First-principles data

Compound, Case, Method, Remark, Result
Sc-terminated ScSi(010) with one Sc atom in the surface plane replaced by S, "cell axes ordered c < a < b, S displaced from the lattice site after relaxation", RPBE on rescaled rev-vdW-DF2 geometries, "the same calculation in rev-vdW-DF2 missed its lab check on pure metals; metastable, as the impurity lies over 1 eV lower away from the site", "substitution energy (S taken from gaseous H2S minus H2, Sc returned to solid Sc) 1.36 eV; segregation energy (from the like site 4.8 Å deep, negative if this site is favored) -1.30 eV"
I substituting for one Si atom at a depth of 2.3 Å in Mo/Si-terminated tetragonal MoSi2(110), -, r²SCAN+rVV10 on rescaled rev-vdW-DF2 geometries, the same calculation in rev-vdW-DF2 missed its lab check on pure metals, "substitution energy (I taken from gaseous HI minus ½ H2, Si returned to solid Si) 4.49 eV; segregation energy (from the like site 4.5 Å deep, negative if this site is favored) -0.39 eV"
Mg in place of one Zr atom 4.3 Å below the Si-terminated ZrSi2(021) surface, axes c < a < b, BEEF-vdW on rescaled rev-vdW-DF2 geometries, the same calculation in rev-vdW-DF2 missed its lab check on pure metals, "substitution energy (Mg taken from solid Mg, Zr returned to solid Zr) 3.19 eV; segregation energy (from the like site 4.6 Å deep, negative if this site is favored) 0.10 eV"
Sc in place of one Rh atom in the top plane of the Rh(110) surface, -, BEEF-vdW on rescaled rev-vdW-DF2 geometries, the same calculation in rev-vdW-DF2 missed its lab check on pure metals, "substitution energy (Sc taken from solid Sc, Rh returned to solid Rh) -2.83 eV"
single nickel atom substituted into the molybdenum lattice 2.5 Å beneath the (111) face, -, BEEF-vdW on rescaled rev-vdW-DF2 geometries, the same calculation in rev-vdW-DF2 missed its lab check on pure metals, "substitution energy (Ni taken from ferromagnetic solid Ni, Mo returned to solid Mo) 0.94 eV; segregation energy (from the like site 5.2 Å deep, negative if this site is favored) -0.05 eV"
N-terminated ε-TaN(10-11) with one Ta atom 3.7 Å below the surface replaced by Rh, -, RPBE on rescaled rev-vdW-DF2 geometries, "the same calculation in rev-vdW-DF2 missed its lab check on pure metals; metastable, as a structure with a displaced host atom lies lower", "substitution energy (Rh taken from solid Rh, Ta returned to solid Ta) 4.12 eV"
substitutional Nb replacing one Si atom at a depth of 0.3 Å beneath the Si-terminated C49-TiSi2(021) surface, axis setting a < c < b, rev-vdW-DF2, this method missed its lab check on pure metals; the real surface would probably be partly covered by its own adatoms, "substitution energy (Nb taken from solid Nb, Si returned to solid Si) 1.53 eV; segregation energy (from the like site 5.1 Å deep, negative if this site is favored) -0.61 eV"
amorphous Ni50Ta50 with one Ni atom replaced by In, average over sites, PBEsol on r²SCAN geometries, not checked against measurements; a learned potential made the glass; only 2 sites gave a value, substitution energy (against bulk In and bulk Ni) 1.50 eV
substitutional Nb at the Si site 5.1 Å below the Si/Ti-terminated Ti5Si3(0001) surface, -, rev-vdW-DF2, this method missed its lab check on pure metals, "substitution energy (Nb taken from solid Nb, Si returned to solid Si) 3.31 eV"
amorphous W39Si23N38 with one W atom replaced by La, average over sites, RPBE on r²SCAN geometries, not checked against measurements; a learned potential made the glass, substitution energy (against bulk La and bulk W) -0.18 eV
substitutional Ta on a top-layer site of the ferromagnetic Ni(100) surface, -, RPBE on rescaled rev-vdW-DF2 geometries, the same calculation in rev-vdW-DF2 missed its lab check on pure metals, "substitution energy (Ta taken from solid Ta, Ni returned to ferromagnetic solid Ni) -0.52 eV; segregation energy (from the like site 5.2 Å deep, negative if this site is favored) 0.39 eV"
single iridium atom substituted into the palladium lattice 3.9 Å beneath the (100) face, -, RPBE on rescaled rev-vdW-DF2 geometries, the same calculation in rev-vdW-DF2 missed its lab check on pure metals, "substitution energy (Ir taken from solid Ir, Pd returned to solid Pd) 0.39 eV"